Cs2PtS2 (Immm) by HSE06 → calculated band gap 2.34 eV
AlGaAsSb (R3m) by r2SCAN → energy of formation -0.32 eV/atom